With PET-OMat-S (machine-learned potential), we obtain for the neutral Sr vacancy in lithium strontium selenide (Li$_{2}$SrSe$_{2}$) (space group P$\bar{3}$m1, #164) (30-atom supercell, referenced to the pure elements) a formation energy of 6.23 eV.
With HSE03, we obtain for the neutral Sn vacancy in intermetallic Pd$_{13}$Sn$_{2}$ (space group P$\bar{1}$, #2) (supercell size: 30 atoms) a density of states within about 0.4 eV of the Fermi level of 0.914 states/eV per atom.
With DFT-HSE06, we obtain for K4Pd2TeSe3 (space group Cm) a density of 4.102 g/cm³, a mean distance to the nearest neighbour of 2.847 Å, a lattice constant a of 12.22 Å, a lattice constant b of 3.839 Å, a lattice constant c of 12.67 Å and a β of the conventional cell of 89.88 °.
With r2SCAN+D4, we obtain for gallium aluminum telluride (Ga$_{2}$AlTe$_{3}$) (space group C2/m, #12) (remark: doubtful: it includes the strain energy of another functional's geometry) a formation energy of -0.44 eV/atom.
Calculations on the neutral Ti vacancy in Ti$_{2}$SiN (space group P6$_{3}$/mmc, #194) (32-atom supercell, referenced to the pure elements) with DFT-r2SCAN yield a formation energy of 3.10 eV.
With DFT (LDA), we obtain for the neutral O vacancy in H$_{6}$Cu$_{3}$NiO$_{6}$Cl$_{2}$ (space group R$\bar{3}$m, #166) (supercell size: 36 atoms) (remark: doubtful: the moment doesn't fit the electron count, so bands are partly filled on this k-mesh) a net spin moment of the cell of 3.16 μB and a largest spin moment on one atom of 1.401 μB.
With DFT-r2SCAN, we obtain for a 2D form of ZrHfS$_{2}$Se$_{2}$ an electron affinity of 5.04 eV.
With HSE06+D3, we obtain for a 2D form of scandium iodide (ScI$_{3}$) (space group R$\bar{3}$, #148) (1-layer) a cleavage energy of 0.13 J/m2.
Calculations on a (110) film of PdNi2Zn3 (about 8 Å thick, with Mn for the outermost Ni) with DFT-PBEsol yield a magnetic moment of 0.62 μB/atom.
With DFT-r2SCAN, we obtain for a neutral Al self-interstitial in Al$_{8}$As$_{7}$Sb (space group Cm, #8) (supercell size: 48 atoms) a largest shift of a host atom of 0.199 Å.
With rVV10, we obtain for the neutral Se vacancy (site 7 of 8) in niobium tungsten molybdenum selenide (Nb$_{2}$WMoSe$_{8}$) (space group P3m1, #156) (supercell size: 36 atoms) a density of states within about 0.4 eV of the Fermi level of 0.398 states/eV per atom.
Calculations on a neutral In-on-Al antisite in AlInB$_{2}$P$_{4}$ (space group Pmm2, #25) (32-atom supercell, referenced to the pure elements) with PET-OMat-S (machine-learned potential) yield a formation energy of 1.32 eV.
With HSE12, we obtain for HgCu$_{2}$GeS$_{2}$Se$_{2}$(110) surface (space group Fmm2, #42) (8.4-Å-thick slab) a theoretical smallest direct gap of 0.444 eV.
Calculations on In substituting for Sn (site 1 of 2) in CrPd12Sn3 (space group P4/mmm) (1 in 6) with DFT-r2SCAN yield a density of states within about 0.4 eV of the Fermi level of 0.669 states/eV per atom, a spin polarisation near the Fermi level of 27.15 %, a net spin moment of the cell of 6.335 μB and a largest spin moment on one atom of 3.477 μB.
With PET-OMat-S (machine-learned potential), we obtain for LaVN2 (space group P3121) an elastic constant C44 of 57.67 GPa, a Poisson's ratio (Hill average) of 0.308, a longitudinal speed of sound in a polycrystal of 5.801 km/s, a transverse speed of sound in a polycrystal of 3.055 km/s and an elastic Debye temperature of 412.2 K.
With DFT-r2SCAN, we obtain for a neutral Rh interstitial in BaRhAl6 (space group P4/mmm) (32-atom cell) a largest shift of a host atom of 0.077 Å.